Simulation summary

monoclinic LaPtAu (C2/m) by DFT-r2SCAN => average interband ε₂ between 800 and 2500 nm 25
Sc3IrPd2Sn3 (P-62m) by DFT-r2SCAN => average interband ε₂ between 800 and 2500 nm 12
PtCu2Au (P4/mmm) by DFT-r2SCAN => average interband ε₂ between 800 and 2500 nm 28
trigonal TaCrGaC (P-3m1) by DFT-r2SCAN => average interband ε₂ between 800 and 2500 nm 37
hexagonal Zr6WGa2 (P-62m) by DFT-r2SCAN => average interband ε₂ between 800 and 2500 nm 54
CsMg4Pb2 (R-3m) by DFT-r2SCAN => average interband ε₂ between 800 and 2500 nm 21
tetragonal TiRuRh2 (P4/mmm) by DFT-r2SCAN => average interband ε₂ between 800 and 2500 nm 47
monoclinic Mg3Pd2Au2 (C2/m) by DFT-r2SCAN => average interband ε₂ between 800 and 2500 nm 32
trigonal Hf3TaAl2C2 (P3m1) by DFT-r2SCAN => average interband ε₂ between 800 and 2500 nm 26
Mg3Au12Ga (P4/mmm) by DFT-r2SCAN => average interband ε₂ between 800 and 2500 nm 23
tetragonal TiFe2Al5 (I4/mmm) by DFT-r2SCAN => average interband ε₂ between 800 and 2500 nm 35
tetragonal NiPtCu (I4mm) by DFT-r2SCAN => average interband ε₂ between 800 and 2500 nm 45
tetragonal BaCu5AgP2 (P4/mmm) by DFT-r2SCAN => average interband ε₂ between 800 and 2500 nm 13
TiRhIrCu (Pmmm) by DFT-r2SCAN => average interband ε₂ between 800 and 2500 nm 33
orthorhombic LuCoIr2B2 (Cmmm) by DFT-r2SCAN => average interband ε₂ between 800 and 2500 nm 32
orthorhombic Tb2ReC2 (Pnma) by DFT-r2SCAN => average interband ε₂ between 800 and 2500 nm 20